Formula; Space group; System; Functional; Remark; Result
underdense amorphous InGaZnO4 of density 4.75 g/cm³; -; O atom (bonded to 1 In, 1 Ga and 2 Zn at 1.89 to 2.29 Å), defect-free, melt-quenched sample 7; r2SCAN with semicore states; "such values missed their lab check; a learned potential made the glass; the sign means little, as η is near 1"; C_Q (e²qQ/h) of ¹⁷O 1.68 MHz
otherwise clean GaAs(001)-c(4×4)β; -; "reaction C2H5* → H* + C2H4(g) (β-hydride elimination; the group's β H atom goes to a surface As atom that is bonded to its site) at the two atoms of one dimer (As-C2H5 and bare As), middle dimer in its block, cell area 1.28 nm²"; rev-vdW-DF2//r2SCAN+rVV10; "not checked against measurements; other bonds change too"; "reaction energy including product desorption 1.62 eV; reaction energy to the adsorbed products, before desorption 1.49 eV; energy needed to release the adsorbed product into the gas phase 0.13 eV"
MoH2/MoSi2(110) (tetragonal phase, Mo/Si-terminated); -; -; optB88-vdW//rev-vdW-DF2; the same calculation in rev-vdW-DF2 missed its lab check; formation energy with respect to solid Mo and gas-phase H2 0.31 eV
Gd-substituted wurtzite AlN (16.7% cation-site substitution); -; (0001) film, +1% biaxial strain, Al40Gd8N48 SQS cell, homogeneous polarization switching via the h-BN-like structure; PBEsol; "the same calculation in r2SCAN+rVV10 missed its lab check; real films switch at far lower fields"; "intrinsic switching field from the maximum slope of the energy path, forward 28.0 MV/cm; intrinsic coercive field for backward switching, from the steepest slope of the energy path 27.5 MV/cm"
amorphous Ga-Zn oxide (Ga:Zn = 1:5); -; "Zn atom (bonded to 4 O; 3.90 Å from the defect) at an O vacancy holding one H (charge -1; as H on metal; the missing O was bonded to 4 Zn; nearest metals Zn at 1.7 Å, Zn at 2.1 Å, Zn at 2.2 Å, Zn at 2.7 Å and Ga at 3.1 Å)"; r2SCAN; "not checked against measurements; a learned potential made the glass; it may ionize in a larger cell; metals trap two of the electrons, and in HSE06 such forms are almost never as stable as charge +1; without the cell's charged background, about 0.2 eV higher per unit of positive charge; with the core hole its sign may differ"; "initial-state Zn 1s binding energy relative to the average for zinc in the defect-free film -0.17 eV; change in the atom's initial-state Zn 1s binding energy on introducing the defect 0.06 eV"
gas-phase dissociation Sn(iPr) → Sn + iPr; -; -; ωB97M-V//ωB97X-D3(BJ); "not checked against measurements; an atom's spin-orbit lowering may be too small"; bond dissociation energy D_0 1.84 eV
an extra In atom in borosilicate glass with four B to 15 Si; -; charge +2, Fermi level at mid-gap, mean over cells' lowest sites; r2SCAN; "not checked against measurements; the glass is a bond-switching model"; "E_sol vs. bulk In 3.97 eV; incorporation energy relative to an isolated In atom 1.57 eV"
amorphous SiO2 with 4.1 OH/nm²; -; "reaction O-H* + Mo(C6H6)2 → O-Mo(C6H6)(C6H6·H)* at a full inhibitor layer of acetic acid (bound by AcOH + OH* → C2H3O2* + H2O; 3.4 per nm²), less one molecule per cell,, supercell area 1.45 nm², p_gas = 10 Pa"; transition-state theory on rev-vdW-DF2//r2SCAN+rVV10; "not checked against measurements; an unconfirmed saddle; one patch of a glass that a learned potential made; the slab has a lower form; with estimated vibrations"; decadic logarithm of the rate coefficient in s⁻¹ for reaction out of the adsorbed state at 250 °C -3.2
reaction HCl* → Cl* + H* on Si-terminated C54-TiSi2(111) precovered with 7.3 Cl per nm²; -; lateral cell area: 1.36 nm²; harmonic transition-state theory on RPBE//rev-vdW-DF2; "the surface itself rearranges; an adsorbed state may be short-lived; the layer has a lower arrangement that the search missed; counts from the reactant's rearranged layer; the top may be too high, as its layer is in a higher form than the reactant's; may include a further rebuilding of the surface"; log10 of the reverse rate coefficient in s⁻¹ per surface site at 300 °C, for unit coverages of the reacting species 5.9
a-InGaZnO (In:Ga:Zn = 1:1:4); -; "O atom (bonded to 2 In and 2 Zn; 3.02 Å from the defect) at interstitial H (charge -1; as a hydroxyl; nearest metals Zn at 2.4 Å, Zn at 2.4 Å, Ga at 3.1 Å, In at 3.4 Å and Ga at 3.4 Å)"; r2SCAN; "not checked against measurements; a learned potential made the glass; metals trap two of the electrons, and in HSE06 such forms are almost never as stable as charge +1; without the cell's charged background, about 0.2 eV higher per unit of positive charge; with the core hole its sign may differ"; "initial-state O 1s binding energy relative to the average for oxygen in the defect-free film -0.35 eV; change in the atom's initial-state O 1s binding energy on introducing the defect -0.27 eV"
gas-phase reaction MoCl2(OiPr)3 → MoCl2(OiPr)2 + OiPr; -; -; a collision-limit estimate on ωB97M(2)//PBE0-D3(BJ); not checked against measurements; "log10 k_∞ (s⁻¹), upper bound, 200 °C -11.8; log10 k_∞ (s⁻¹), upper bound, 300 °C -6.2; log10 k_∞ (s⁻¹), upper bound, 400 °C -2.3"
Ru; P63/mmc; free-standing 2.35 nm thick (0001) film, 11 atomic layers, 300 K, current along [1-100]; RPBE on rescaled r2SCAN geometries; not checked against measurements; "ballistic electrical conductance per unit width with a rigid -0.2 eV shift of the Fermi level 43.5 G₀/nm; ballistic electrical conductance per unit width with a rigid -0.1 eV shift of the Fermi level 43.4 G₀/nm; ballistic electrical conductance per unit width with a rigid +0.1 eV shift of the Fermi level 47.5 G₀/nm; ballistic electrical conductance per unit width with a rigid +0.2 eV shift of the Fermi level 47.1 G₀/nm"
RuZn3; I4/mmm, No. 139; -; r2SCAN+rVV10//rev-vdW-DF2; only collinear orders in a small cell were searched; "total magnetization per formula unit 0.00 μB; maximum atomic magnetic moment μ_max 0.78 μB"
lone Zn atom on a substrate-free pristine 1H-WSe2 single layer; -; at its adsorption site; r2SCAN+rVV10; -; "Q_B(Zn) 0.05 e; Hirshfeld spin population of Zn, N↑ − N↓ 0.00 μB; total magnetisation 0 μB; closest Zn–Se distance 3.45 Å"
bare α-Al2O3(0001); -; "C atom (in C8H24N4Ta; bonded to 3 H and N; one of 8 alike) of reacted Ta(NMe2)5 (split into C8H24N4Ta (on Al and O) and C2H6N (on Al)), coverage 0.73 per nm²"; HSE06 ΔSCF on r2SCAN+rVV10 geometries; "its lab check passed, but had no case like this; other products may be lower"; C 1s BE (vs. E_vac of the adsorbate-free surface, one-point calibration to experiment) 290.97 eV
O-vacancy defect near the interface between Al2O3 and Al0.25Ga0.75N(0001); -; amorphous Al2O3 on Al0.25Ga0.75N(000-1) (N face), interface no. 2, 3.2 Å from the interface into the Al2O3, site with 3 Al nearest neighbours; HSE06; "one site in one model; this method missed its lab check"; "vertical trap level above E_V of Al0.25Ga0.75N, charge state +1 → 0 4.30 eV; relaxation energy after the vertical transition from charge +1 to 0 0.88 eV; vertical trap level above E_V of Al0.25Ga0.75N, charge state 0 → +1 2.07 eV; relaxation energy after the vertical transition from charge 0 to +1 1.35 eV; mass-weighted displacement ΔQ between charge states +1 and 0 2.3 amu^½ Å"
reaction Co(tmeda)Cl2* + SiCl3* → Co(tmeda)Cl* + SiCl4* on Co/Si-terminated CoSi(100); -; tmeda: tetramethylethylenediamine; rev-vdW-DF2; "the saddle has no imaginary mode on a rigid slab; the barrier may be far too high, as the path may not begin at the reactant's lowest pose"; "d_TS(Co-Cl), breaking bond 3.19 Å; TS Cl···Si distance (bond formation) 2.70 Å; net Bader charge of the adsorbate at the transition state -0.59 e; ZPE(TS) − ZPE(reactant state) -0.06 eV"
gas-phase dissociative electron attachment e⁻ + AlH(NEtMe) → Al(NEtMe) + H⁻; -; -; r2SCAN-D4//ωB97X-D3(BJ); not checked against measurements; 0 K thermochemical limit for the reaction 1.31 eV
gaseous RuF2Cl2; -; name: dichlorodifluororuthenium; ωB97M-V//ωB97X-D3(BJ); a ground state's spin is unsure; "relative electronic energy of the quintet state (triplet = 0) 0.04 eV; S–T gap E_singlet − E_triplet (without ZPVE) -0.01 eV"
rock-salt MgO; -; chlorine interstitial; r2SCAN; the guest may have taken a host atom's site; net atomic charge of Cl from Bader analysis, defect charge state +1 -0.94 e
carbon-doped oxide (SiCOH) with one CH3 for every three Si (amorphous Si30C10O55H30 model); -; reaction Si-CH3 + HF → Si-F + CH4 of one molecule with one Si-CH3 bond, single site chosen for a low-energy transition state: bond length 1.84 Å, Si under attack with 3 O and 1 C neighbors, departing C with 3 H and 1 Si neighbors and angles to the bond of 110°, 111° and 112°; rev-vdW-DF2 on r2SCAN+rVV10 geometries; "not checked against measurements; the glass is a bond-switching model"; pre-reaction complex (PRC) formation energy from the free gas molecule and the empty glass host -0.36 eV
Ru cluster with 2 atoms on Ag(111); -; lowest-energy structure found, unreacted with the surface; PBEsol; the same calculation in r2SCAN+rVV10 missed its lab check; "island binding energy per atom with respect to well-separated adatoms (> 0 if bound) 1.24 eV; adatom detachment energy (one atom, final state an isolated adatom) 2.48 eV; E_f/atom, referenced to the bulk metal 3.48 eV; cohesive energy per atom of the adsorbed cluster, including its bonding to the surface, vs. free atoms (positive = bound) 4.29 eV"
GaSb; F-43m; Ca on Ga's site at the antiphase boundary on (110), charge -1; r2SCAN (VASP); at some site the defect moved away as it relaxed; "net atomic charge of Ca from Bader analysis, site nearest the fault plane 1.3 e; minimum Ca–Ga separation for the site nearest the fault plane 2.809 Å; off-site shift Δr(Ca) at the site closest to the fault 2.03 Å; calcium Bader net charge away from the fault (bulk-like site) 1.4 e; d_min(Ca–Sb) far from the fault 2.947 Å; Ca off-site displacement (far from the fault plane) 0.17 Å"
beta-Ga2O3; -; substitutional carbon impurity at the oxygen site paired with the hydrogen interstitial, charge 0, spin 1/2, on the O site with 3 Ga at a mean 1.91 Å, about Cs symmetry, nucleus: C with 1 H at 1.08 Å and 3 Ga at 1.91 to 2.09 Å, part of the defect and with the most spin; HSE06; this charge is never the stable one; "¹³C hyperfine tensor eigenvalue with the smallest absolute value -20.3 MHz; middle principal component of the carbon-13 HFC tensor (ordered by magnitude) -22.1 MHz; principal ¹³C hyperfine coupling constant of largest magnitude 161 MHz; core-polarization contribution to the ¹³C isotropic hyperfine coupling constant -68.9 MHz"
H-transfer step from adsorbed CH3CH to the W(110) surface, CH3CH* → CH3C* + H*; -; -; rev-vdW-DF2; not checked against measurements; reaction energy for separately adsorbed reactants and products -0.93 eV
SiO2 on Si(001); -; Si dangling bond (backed by three Si, a model of the Pb1 centre) with added CH3 near the interface, 0.7 Å into the Si from interface 2; HSE06; "one site in one model; shallow levels aren't counted; a lower structure may be missing"; charge state of lowest formation energy over the whole Si band gap 0.00 e
HfO2; Pca21; Al on Hf's site, charge 0, spin 1/2, about C1 symmetry, nucleus: Hf with 7 O at 2.01 to 2.36 Å, 2.36 Å from the atom with the most spin; DD-PBE0 on HSE06 geometries; "a lower, rearranged state exists; the electron may be partly the host's own"; spin density integrated over the atom's Voronoi cell -0.006 electrons
Cl–Re pair (neutral atoms, isolated); -; lowest electronic state found, interaction energy divided by the bare nuclear Coulomb repulsion; scalar-relativistic r2SCAN; not checked against measurements; "Coulomb screening function at an internuclear distance of 0.7 Å 0.0216; Coulomb screening function at an internuclear distance of 0.8 Å 0.0150; Coulomb screening function at an internuclear distance of 0.9 Å 0.0103"
diamond cubic Si; Fd-3m, No. 227; substitutional vanadium dopant, charge -1, spin 1, about Td symmetry, nucleus: Si with 4 Si at 2.35 to 2.36 Å, 5.95 Å from the atom with the most spin, mean of 12 alike; PBEsol on HSE06 geometries; the isotropic part lacks core polarization; "²⁹Si isotropic hyperfine coupling constant 1.51 MHz; ²⁹Si anisotropic hyperfine parameter b (with A∥ = a + 2b) 0.08 MHz"
Li2AuSn2; I4_1/amd, No. 141; geometry optimized at the r²SCAN level; HSE06 + Boltzmann transport with a constant mean free path; not checked against measurements; "relative resistivity change in a transverse magnetic field (orbital effect, averaged over three axes, B times mean free path of 100 T nm) 2.6 %; relative resistivity change in a transverse magnetic field (orbital effect, averaged over three axes, B times mean free path of 1000 T nm) 52 %; ordinary (orbital) longitudinal magnetoresistance averaged over three axes at a field–mean-free-path product of 100 T nm 1.1 %; ordinary (orbital) longitudinal magnetoresistance averaged over three axes at a field–mean-free-path product of 1000 T nm 16 %"
wurtzite ZnO(0001) hydroxylated with 5.6 bridging OH per nm², after substitution of 1.8 OH per nm² by Br; -; reaction OH(surface) + 1/2 Br2(g) → Br(surface) + 1/2 O2(g) + 1/2 H2(g), A = 1.08 nm² per surface cell; RPBE//r2SCAN+rVV10; "not checked against measurements; a rebuilt layer, which a real surface needn't reach; the polar slab has an unscreened field"; cumulative average reaction energy up to this coverage, starting from zero 0.60 eV
amorphous InGaO_x (In/Ga = 1/1); -; "O atom (bonded to 4 In; 3.61 Å from the defect) at an O vacancy (charge 0; the missing O was bonded to 2 In and 1 Ga; nearest metals Ga at 1.7 Å, In at 1.9 Å, In at 2.0 Å, Ga at 3.7 Å and In at 3.7 Å)"; r2SCAN; "not checked against measurements; a learned potential made the glass; the structure isn't a minimum in HSE06; with the core hole its sign may differ"; "initial-state O 1s binding energy relative to the average for oxygen in the defect-free film -0.32 eV; change in the atom's initial-state O 1s binding energy on introducing the defect 0.07 eV"